| Crystal | Case | Method | Length of its C-Si bond to the surface (before the kick) [Å] | Mean C-H bond length within the group (before the kick) [Å] | Total Bader charge of the group (before the kick) [e] | Bader charge of the kicked C (before the kick) [e] | Mean Bader charge of the Si bonded to it (before the kick) [e] |
|---|---|---|---|---|---|---|---|
| α-cristobalite SiO2(101) with 4.9 Si-CH3 per nm² | recoil ejection of CH3 from the surface, COM kick to CH<sub>3</sub> along the outward normal, 1 C-Si bond to slab, group's C at depth 0.70 Å from topmost atom, A<sub>cell</sub> = 1.63 nm², T = 0 K | r²SCAN | 1.84 | 1.09 | -0.68 | -0.81 | 3.12 |